Simulation summary

- amorphous In-Ga-Zn-O (In:Ga:Zn = 4:2:3), O atom (bonded to 2 In, 1 Ga and 1 Zn; to 3 In and 1 Zn without the defect; 2.10 Å from the defect) at an O vacancy (charge +2; the missing O was bonded to 1 Ga and 2 Zn; nearest metals Zn at 2.0 Å, Ga at 2.1 Å, Zn at 2.3 Å, In at 3.5 Å and Ga at 3.6 Å): DFT-r2SCAN (remark: not checked against measurements; a learned potential made the glass; without the cell's charged background, about 0.2 eV higher per unit of positive charge; with the core hole its sign may differ) O 1s binding energy shift in the initial-state approximation, relative to the O mean in the pristine film 0.44 eV, initial-state oxygen 1s core-electron binding energy minus that of the same atom without the defect 0.99 eV